Computed values

At the r2SCAN+rVV10 level, the (100) surface of olivine-type Cd2GeO4 (space group Pnma) shows a semilocal electron affinity of 4.51 eV and a semilocal ionisation energy of 6.22 eV.